First-principles data

Within r²SCAN+U, In$_{2}$VF$_{6}$ [P2$_{1}$/c, monoclinic] is found to have a 44 component of the elastic stiffness tensor in Voigt notation of 16.8 GPa, a 55 component of the elastic stiffness tensor in Voigt notation of 11.1 GPa, a 66 component of the elastic stiffness tensor in Voigt notation of 8.4 GPa, a 15 component of the elastic stiffness tensor in Voigt notation of 2.4 GPa, a 25 component of the elastic stiffness tensor in Voigt notation of 0.8 GPa and a 35 component of the elastic stiffness tensor in Voigt notation of 9.4 GPa.